{"formula": "Nb4GaC2P", "sg": "P-6m2, No. 187", "case": "V_P⁰, 32-atom cell", "xc": "r2SCAN", "mean outward shift of the defect site's first shell of neighbours [Å]": 0.020, "largest shift of a host atom [Å]": 0.050}
{"formula": "KMg2Cd2As3", "sg": "R-3m, No. 166", "case": "(11-20)-oriented surface, 8.8 Å film", "xc": "LDA", "remark": "doubtful: it includes the strain energy of another functional's geometry", "surface energy [J/m2]": 0.6}
{"formula": "PtNi6Ge", "sg": "P-6m2, No. 187", "xc": "HSE06", "remark": "doubtful: the cells may be in different spin or electronic states, so their differences needn't come from the stated change", "density of states within about 0.4 eV of the Fermi level [states/eV per atom]": 0.409, "spin polarisation near the Fermi level [%]": -37.38, "largest spin moment on one atom [μB]": 0.773}
{"formula": "RhCo5Pt2", "sg": "I4/mmm, No. 139", "xc": "PBEsol", "density of states within about 0.4 eV of the Fermi level [states/eV per atom]": 1.254, "spin polarisation near the Fermi level [%]": -41.02, "largest spin moment on one atom [μB]": 1.871}